Simulation summary

amorphous InGaZnO4, Ga atom (neighbours O at 1.81, 1.84, 1.84 and 1.91 Å; nearest metal In at 2.93 Å; 2.99 Å from the defect) at interstitial H (charge 0; as H on metal; nearest metals Zn at 1.8 Å, Zn at 2.7 Å, Ga at 3.0 Å, Ga at 3.3 Å and Ga at 3.3 Å)
functional: DFT (r2SCAN)
remark: a learned potential made the glass; this method's Ga and In couplings were 30 to 70% too small in two measured radicals; the isotropic part lacks core polarization; this form is never the stable one in HSE06
A_iso(⁶⁹Ga): -17.0 MHz
gallium-69 principal hyperfine value of least magnitude: -16.5 MHz
principal value of A(⁶⁹Ga) with the second-largest magnitude: -17.0 MHz
gallium-69 principal hyperfine parameter A of largest magnitude: -17.4 MHz

amorphous Ga-Zn-O with Ga:Zn = 5:1, Ga atom (neighbours O at 1.82, 1.86, 1.89 and 1.89 Å; nearest metal Ga at 3.08 Å; 3.97 Å from the defect) at an O vacancy (charge +1; the missing O was bonded to 3 Ga and 1 Zn; nearest metals Ga at 1.6 Å, Ga at 1.9 Å, Zn at 2.6 Å, Ga at 2.8 Å and Ga at 3.6 Å)
functional: HSE06 on r2SCAN geometries
remark: not checked against measurements; a learned potential made the glass; this method's Ga and In couplings were 30 to 70% too small in two measured radicals; the isotropic part lacks core polarization; this form is never the stable one in HSE06
A_iso(⁶⁹Ga): 67.2 MHz
gallium-69 principal hyperfine value of least magnitude: 63.9 MHz
principal value of A(⁶⁹Ga) with the second-largest magnitude: 64.2 MHz
gallium-69 principal hyperfine parameter A of largest magnitude: 73.5 MHz